DFT results

With r2SCAN, we obtain for Ti2Sc3N4 (space group R-3m) a heat of formation of -1.85 eV atom⁻¹.

Calculations on Ru4IrCo (space group P3m1) (-1.6% uniaxial strain along [11-20]) with vdW-DF2 yield an electronic density of states near the Fermi level (within about 0.2 eV) of 0.910 states/eV per atom, a spin polarization near E_F of -3.05 % and a maximum site-projected spin moment of 1.255 μB.

Calculations on strontium hexafluorotitanate (space group R-3m) with PBEsol yield a volume of 12.9 Å³/atom.

With HSE06, we obtain for Cs3RbOI2 (space group Immm) (+2% biaxial strain in the (001) plane, other dimensions held) an avg. NN distance r_NN of 3.158 Å, a shortest Rb nearest-neighbour distance of 2.925 Å and a maximum first-shell Rb–neighbour separation r_max of 2.925 Å.

With HSE06, we obtain for AgScSi2 (space group P4/nmm) a calculated E_g of 0.00 eV.

With r2SCAN, we obtain for RuSnSr2O6 (space group C2/m) a cell length a of 9.791 Å, a lattice parameter b of 5.619 Å, a unit-cell edge length c of 5.711 Å, a density of 6.359 g/cm^3, an avg. NN distance r_NN of 2.104 Å and a ∠(a, c) of the conventional cell of 125.3 °.

With r2SCAN+rVV10, we obtain for Cs3SO4H (space group P-43m) a reciprocal of the direction-averaged inverse hole effective mass of 0.545 m_0.

Calculations on TiZrTaSe6 (space group P3m1) (+1.5% biaxial strain in the (0001) plane) with rVV10 yield a volume of 24.2 Å³/atom.

Calculations on AuAg2K3As2 (space group P2/c) with r2SCAN yield a volume of 27.6 Å³/atom.

With SevenNet-0 (machine-learned potential), we obtain for Rh3Ta (space group P63/mmc) a heat of formation of -0.61 eV atom⁻¹.

With HSE06, we obtain for Sn3ZrLu4O14 (space group R-3m) a volume of 12.6 Å³/atom.

Calculations on NiYGe2 (space group Cmcm) with PBEsol yield a volume of 17.3 Å³/atom.

With r2SCAN, we obtain for Mo2Nb2CN3 (space group P3m1) (at 3 gigapascals) a volume of 10.5 Å³/atom.

Calculations on In2ZnNb3 (space group P4/mmm) with PET-MAD-S 1.6 (machine-learned potential) yield a heat of formation of -0.04 eV atom⁻¹.

Calculations on C14F8S2 (space group P21/c) with r2SCAN+D3(BJ) yield an electron effective mass of 4.37 m_0.

Calculations on La3Te4 (space group I-43d) (-2% axial strain in the [110] direction) with r2SCAN yield a calculated E_g of 0.00 eV.